crystal; space group; functional; unscreened free-carrier plasma energy ħω_p [eV]; minimum unscreened ħω_p over polarizations [eV]; lowest plasmon frequency [eV]; total solar absorptance of an opaque surface [%]; T_lum (film thickness 10 nm) [%]; width of the hyperbolic frequency range [eV]
YAl₂Si₂; P3̄m1, No. 164; r2SCAN meta-GGA; 4.71; 1.65; 15.50; 48; 27; 0.62